DFT results

According to PBEsol, Sb substituting for Se (next to 2 Cu and 3 Sc) in ScCuSe2 (space group P2/m) (1 in 16) has a lattice constant a of 6.290 Å, a lattice constant b of 3.854 Å, a lattice constant c of 6.686 Å, a mean distance from the doped site to its 5 nearest neighbours of 2.707 Å and a change in volume per atom of 1.220 %. At the r²SCAN level, Pt at the Ni position in L12 trinickel aluminide (1 in 24) shows a lattice constant a of 3.546 Å, a mean distance from the doped site to its 12 nearest neighbours of 2.557 Å and a change in volume per atom of 1.682 %. At the r²SCAN level, Sr at the Ca position in calcium metagermanate perovskite (space group No. 62) (1 in 8) shows a lattice constant a of 5.293 Å, a lattice constant b of 7.473 Å, a lattice constant c of 5.285 Å, a mean distance from the doped site to its 8 nearest neighbours of 2.549 Å and a change in volume per atom of 0.930 %. According to HSE06, Ga at the C position in Sr₂CN₂ClBr (space group No. 8) (25% Ga) has a lattice constant a of 10.14 Å, a lattice constant b of 4.297 Å, a lattice constant c of 7.438 Å, a mean distance from the doped site to its 2 nearest neighbours of 1.753 Å and a change in volume per atom of 2.275 %. According to PBEsol, Sn₃CuAu (space group No. 2) has a lattice constant a of 3.983 Å, a lattice constant b of 7.163 Å, a lattice constant c of 7.691 Å, a density of 9.706 g/cm³, a mean distance to the nearest neighbour of 2.738 Å and a shortest distance between two atoms of 2.568 Å. According to r²SCAN, Rh₂FeSe₄ (space group No. 2) has a lattice constant a of 3.726 Å, a lattice constant b of 6.475 Å and a lattice constant c of 6.648 Å. At the r²SCAN level, Hg at the In position in InAg₂Au (space group No. 123) (1 in 8) shows a lattice constant a of 4.102 Å, a lattice constant c of 4.365 Å, a mean distance from the doped site to its 12 nearest neighbours of 2.974 Å and a change in volume per atom of 0.036 %. According to PBEsol, S at the O position (site 1 of 2) in FeSrBa₂O₆ (space group No. 87) (1 in 24) has a lattice constant a of 5.906 Å, a lattice constant c of 8.578 Å, a mean distance from the doped site to its nearest neighbour of 2.195 Å and a change in volume per atom of 2.864 %. According to r²SCAN, Ga₂RuCa (space group No. 166) has a lattice constant a of 4.196 Å, a lattice constant c of 15.79 Å, a density of 5.804 g/cm³, a mean distance to the nearest neighbour of 2.664 Å and a shortest distance between two atoms of 2.508 Å. At the r²SCAN level, Cl at the P position (site 2 of 7) in Mo₅NbTaP₇ (space group No. 156) (1 in 21) shows a lattice constant a of 3.260 Å, a lattice constant c of 22.60 Å, a mean distance from the doped site to its 6 nearest neighbours of 2.551 Å and a change in volume per atom of 0.254 %. According to r²SCAN, Zn₃Mg₂O₅ (space group No. 8) has a lattice constant a of 5.561 Å, a lattice constant b of 16.16 Å and a lattice constant c of 3.237 Å. At the r²SCAN level, Sb at the Sn position (next to 4 Ge) in Sn₂Si₄CGe₅ (space group No. 146) (12.5% Sb) shows a lattice constant a of 6.721 Å, a lattice constant c of 19.51 Å, a mean distance from the doped site to its 4 nearest neighbours of 2.557 Å and a change in volume per atom of 0.203 %. According to r²SCAN, Ni at the Rh position (site 3 of 3) in PdRh₃Y₄ (space group No. 123) (1 in 12) has a lattice constant a of 4.846 Å, a lattice constant c of 6.897 Å, a mean distance from the doped site to its 8 nearest neighbours of 2.951 Å and a change in volume per atom of -0.197 %. At the r²SCAN level, FeHf₆Se₂ (space group No. 157) shows a lattice constant a of 7.483 Å and a lattice constant c of 3.452 Å. At the r²SCAN level, In substituting for Al (site 2 of 3) in TaIr4Al5 (space group P4/mmm) (1 in 20) shows a lattice constant a of 2.963 Å, a lattice constant c of 16.17 Å, a mean distance from the doped site to its 13 nearest neighbours of 2.886 Å and a change in volume per atom of 1.186 %. According to r²SCAN, Zn₃Hg₂Te₅ (space group No. 8) has a lattice constant a of 14.74 Å, a lattice constant b of 4.439 Å and a lattice constant c of 10.90 Å. At the r²SCAN level, ZnN₆ (space group No. 1) shows a lattice constant a of 5.634 Å, a lattice constant b of 6.168 Å and a lattice constant c of 7.183 Å. According to r²SCAN, Cd at the Cu position in double perovskite CuIrSr₂O₆ (1 in 5) (remark: not the ground state) has a lattice constant a of 5.437 Å, a lattice constant c of 8.461 Å, a mean distance from the doped site to its 4 nearest neighbours of 2.144 Å and a change in volume per atom of 2.305 %. At the r²SCAN level, Ru at the Co position in CoIrLa₆ (space group No. 148) (1 in 4) shows a lattice constant a of 6.904 Å, a lattice constant c of 20.03 Å, a mean distance from the doped site to its 6 nearest neighbours of 2.833 Å and a change in volume per atom of 0.729 %. According to r²SCAN, Al₃Cu₂Ta₃ (space group No. 156) has a lattice constant a of 4.374 Å, a lattice constant c of 7.931 Å, a density of 9.489 g/cm³, a mean distance to the nearest neighbour of 2.559 Å and a shortest distance between two atoms of 2.431 Å. According to r²SCAN, S at the Te position in Sc₅SbTe₄ (space group No. 87) (1 in 12) has a lattice constant a of 9.242 Å, a lattice constant c of 5.861 Å, a mean distance from the doped site to its 6 nearest neighbours of 2.529 Å and a change in volume per atom of -1.943 %. At the PBEsol level, Pd at the Ni position in beta-MnNi (1 in 16) shows a lattice constant a of 2.883 Å, a mean distance from the doped site to its 8 nearest neighbours of 2.555 Å and a change in volume per atom of 1.434 %. According to r²SCAN, Rh₆Ca₂B (space group No. 225) has a lattice constant a of 8.137 Å. According to r²SCAN, Zn at the In position in InPt₂Ba₅ (space group No. 69) (1 in 4) has a lattice constant a of 12.17 Å, a lattice constant b of 12.20 Å, a lattice constant c of 16.09 Å, a mean distance from the doped site to its 10 nearest neighbours of 3.768 Å and a change in volume per atom of -0.726 %.